crystal	symmetry	case	functional	remark	result
rhombohedral InGa3BSb5	R3m	-	SCAN	-	average DOS within approximately ±0.2 eV of the Fermi level 0.061 states/eV per atom
tetragonal BaRhCoSb2	I-4m2	-	DFT (LDA)	-	average DOS within approximately ±0.2 eV of the Fermi level 0.923 states/eV per atom; spin polarization near the Fermi level -19.98 %; maximum spin magnetic moment on a single atom 1.001 μ_B
tetragonal W5Mo4	I4/mmm	biaxially strained by -2% in the (100) plane	DFT-PBEsol	-	average DOS within approximately ±0.2 eV of the Fermi level 0.526 states/eV per atom; strain energy per atom 23.70 meV per atom; mean biaxial stress (tension positive) -12.38 GPa
tetragonal In3BN2P2	P-4m2	-	r²SCAN-L	-	average DOS within approximately ±0.2 eV of the Fermi level 0.107 states/eV per atom
trigonal TaHf2S2Se4	P3m1	-	optB88-vdW	-	average DOS within approximately ±0.2 eV of the Fermi level 0.318 states/eV per atom
hexagonal VWRuC	P-6m2	-	DFT-PBEsol	-	average DOS within approximately ±0.2 eV of the Fermi level 0.610 states/eV per atom; Hill-averaged shear modulus G_H 129.6 GPa; polycrystalline Young's modulus (Hill) 340.0 GPa; stiffness matrix element C11 526.8 GPa; stiffness matrix element C12 172.2 GPa; stiffness matrix element C13 189.5 GPa
hexagonal MgTi5	P-6m2	P = 10 GPa	OFR2	-	average DOS within approximately ±0.2 eV of the Fermi level 0.893 states/eV per atom
tetragonal BaSrTa2O6	P4/mmm	+3.6% shear deformation between [001] and [110]	DFT-PBEsol	-	average DOS within approximately ±0.2 eV of the Fermi level 0.238 states/eV per atom; strain energy per atom 3.089 meV per atom; shear stress 2.170 GPa
orthorhombic Ta3MoGeP3	Amm2	-	r²SCAN-L	-	average DOS within approximately ±0.2 eV of the Fermi level 0.243 states/eV per atom
hexagonal TiC	P6/mmm	at the lattice parameters of TiO	DFT (r2SCAN)	-	average DOS within approximately ±0.2 eV of the Fermi level 0.643 states/eV per atom; intraband plasma frequency ω_p (isotropic average) 5.343 eV; ab-plane unscreened plasma frequency 4.554 eV; c-axis Drude plasma frequency 6.645 eV; bulk resistivity × MFP, directional mean 8.014 10⁻¹⁶ Ω m²; ρλ perpendicular to the c-axis 11.40 10⁻¹⁶ Ω m²
hexagonal MgSc4C2S	P-6m2	-	hybrid DFT (HSE06)	-	average DOS within approximately ±0.2 eV of the Fermi level 0.343 states/eV per atom
tetragonal Hf4CuGa	I422	-	r²SCAN-L	-	average DOS within approximately ±0.2 eV of the Fermi level 1.036 states/eV per atom
tetragonal HfPd2Au	I4/mmm	-	DFT (r2SCAN)	-	average DOS within approximately ±0.2 eV of the Fermi level 0.295 states/eV per atom; mean magnitude of the group velocity on the Fermi surface 6.543 10⁵ m/s
orthorhombic Sr2Pt2Al	Immm	-	hybrid DFT (HSE06)	-	average DOS within approximately ±0.2 eV of the Fermi level 0.300 states/eV per atom
MgGa5	P-62m	-	DFT (r2SCAN)	doubtful	average DOS within approximately ±0.2 eV of the Fermi level 0.339 states/eV per atom
hexagonal ZnTe	P63/mmc	-	DFT (LDA)	-	average DOS within approximately ±0.2 eV of the Fermi level 0.282 states/eV per atom; mean magnitude of the group velocity on the Fermi surface 5.841 10⁵ m/s
infinite-layer SrCuO2	-	biaxially strained by -0.8% in the (001) plane	LDA (VWN)	-	average DOS within approximately ±0.2 eV of the Fermi level 0.175 states/eV per atom; mean magnitude of the group velocity on the Fermi surface 6.852 10⁵ m/s
Rh3CoGa2	P-3m1	-	optB88-vdW+SOC	-	average DOS within approximately ±0.2 eV of the Fermi level 0.927 states/eV per atom; maximum spin magnetic moment on a single atom 1.775 μ_B; largest magnitude of the atomic orbital moment μ_L 0.175 μ_B
cubic CaLaAuZn	F-43m	-	AM05	-	average DOS within approximately ±0.2 eV of the Fermi level 0.655 states/eV per atom; mean magnitude of the group velocity on the Fermi surface 4.263 10⁵ m/s
tetragonal MnCo5Pt2	I4/mmm	-	DFT-PBEsol	-	average DOS within approximately ±0.2 eV of the Fermi level 1.262 states/eV per atom; spin polarization near the Fermi level -23.62 %; maximum spin magnetic moment on a single atom 2.794 μ_B
cubic MgY3N	Pm-3m	-	PBEsol+SOC	-	average DOS within approximately ±0.2 eV of the Fermi level 1.062 states/eV per atom
tetragonal Pd5SnSe2	I4/mmm	under biaxial strain of +3% in the (001) plane, other dimensions fixed	HSE06+D3(BJ)	-	average DOS within approximately ±0.2 eV of the Fermi level 0.408 states/eV per atom; mean biaxial stress (tension positive) 4.761 GPa
BaAu3Si	I4mm	-	DFT (r2SCAN)	-	average DOS within approximately ±0.2 eV of the Fermi level 0.418 states/eV per atom; intraband plasma frequency ω_p (isotropic average) 3.964 eV; ab-plane unscreened plasma frequency 3.874 eV; c-axis Drude plasma frequency 4.140 eV; bulk resistivity × MFP, directional mean 18.77 10⁻¹⁶ Ω m²; ρλ perpendicular to the c-axis 19.60 10⁻¹⁶ Ω m²
alpha-YAl3	-	-	rVV10	doubtful	average DOS within approximately ±0.2 eV of the Fermi level 0.316 states/eV per atom
TaZrWSi6	Fmm2	-	hybrid DFT (HSE06)	-	average DOS within approximately ±0.2 eV of the Fermi level 0.172 states/eV per atom
SnGe	Pmna	+1% uniaxial strain along [010]	DFT-PBEsol	-	average DOS within approximately ±0.2 eV of the Fermi level 0.109 states/eV per atom; strain energy per atom 0.617 meV per atom; σ (uniaxial, tension positive) 0.770 GPa
trigonal AuPt2	P-3m1	-	hybrid DFT (HSE06)	-	average DOS within approximately ±0.2 eV of the Fermi level 0.794 states/eV per atom; mean magnitude of the group velocity on the Fermi surface 6.914 10⁵ m/s
tetragonal YZrZnCd	I4/mmm	-	MS-PBEl	-	average DOS within approximately ±0.2 eV of the Fermi level 0.864 states/eV per atom
orthorhombic Ta3Ti2W	Cmmm	-	hybrid DFT (HSE06)	-	average DOS within approximately ±0.2 eV of the Fermi level 0.920 states/eV per atom; Hill-averaged shear modulus G_H 70.33 GPa; polycrystalline Young's modulus (Hill) 186.8 GPa; Poisson's ratio (Hill) 0.328; polycrystalline longitudinal elastic wave velocity v_l 4.575 km/s; shear sound speed (polycrystalline) 2.316 km/s
monoclinic HfTiSe2Te2	Pm	at the lattice parameters of HfZrSe2Te2	BEEF-vdW	-	average DOS within approximately ±0.2 eV of the Fermi level 0.382 states/eV per atom
tetragonal Nb2PtNi	I4/mmm	-	DFT-PBEsol	-	average DOS within approximately ±0.2 eV of the Fermi level 0.732 states/eV per atom; mean magnitude of the group velocity on the Fermi surface 5.049 10⁵ m/s; Hill-averaged shear modulus G_H 87.89 GPa; polycrystalline Young's modulus (Hill) 234.0 GPa; stiffness matrix element C11 277.3 GPa; stiffness matrix element C12 227.5 GPa
Ti6N	P-31m	-	WC	-	average DOS within approximately ±0.2 eV of the Fermi level 0.896 states/eV per atom